DFT results

[DFT (PBE)] AgCuAl2 (P-6m2): resistivity–mean free path product in the basal plane = 12.12 10⁻¹⁶ Ω m², ρ0λ along c = 11.88 10⁻¹⁶ Ω m²
[DFT (PBEsol)] TiMo3 (R-3m): resistivity–mean free path product in the basal plane = 7.757 10⁻¹⁶ Ω m², ρ0λ along c = 5.101 10⁻¹⁶ Ω m²
[DFT (PBE)] hcp yttrium (P6_3/mmc): resistivity–mean free path product in the basal plane = 15.16 10⁻¹⁶ Ω m², ρ0λ along c = 6.369 10⁻¹⁶ Ω m²
[DFT (PBEsol)] CuAu-type LiBi: resistivity–mean free path product in the basal plane = 8.308 10⁻¹⁶ Ω m², ρ0λ along c = 14.89 10⁻¹⁶ Ω m²
[DFT (PBE)] β-tin (I4_1/amd), under 1 GPa: resistivity–mean free path product in the basal plane = 7.771 10⁻¹⁶ Ω m², ρ0λ along c = 9.073 10⁻¹⁶ Ω m²
[DFT (PBE)] RuIrAgCu (P3m1): resistivity–mean free path product in the basal plane = 5.994 10⁻¹⁶ Ω m², ρ0λ along c = 14.51 10⁻¹⁶ Ω m²
[PBE+D3(BJ)] 1T-TiSe2 (P-3m1): resistivity–mean free path product in the basal plane = 25.16 10⁻¹⁶ Ω m², ρ0λ along c = 50.20 10⁻¹⁶ Ω m²
[DFT (PBE)] RhPtAl2 (P4/mmm), in the RhNiAl2 lattice: resistivity–mean free path product in the basal plane = 8.815 10⁻¹⁶ Ω m², ρ0λ along c = 7.474 10⁻¹⁶ Ω m²
[DFT (PBEsol)] HfTiN2 (R3m): resistivity–mean free path product in the basal plane = 12.98 10⁻¹⁶ Ω m², ρ0λ along c = 12.57 10⁻¹⁶ Ω m²
[DFT (PBEsol)] TiNbCN (R3m): resistivity–mean free path product in the basal plane = 7.255 10⁻¹⁶ Ω m², ρ0λ along c = 12.73 10⁻¹⁶ Ω m²
[DFT (PBEsol)] γ-TiCu (P4/nmm): resistivity–mean free path product in the basal plane = 9.457 10⁻¹⁶ Ω m², ρ0λ along c = 13.53 10⁻¹⁶ Ω m²
[DFT (PBEsol)] CrAl2 (P6/mmm): resistivity–mean free path product in the basal plane = 9.921 10⁻¹⁶ Ω m², ρ0λ along c = 15.40 10⁻¹⁶ Ω m²